vdW-DF2 run on adsorbed trisilylamine on the clean Pd(111) surface, coverage 0.95 per nm², reacted: split into Si3NH6 (on Pd) and 3 × H (on Pd), 3 Si-H bonds opened finished: shortest bond from adsorbate Si to surface Pd = 2.35 angstrom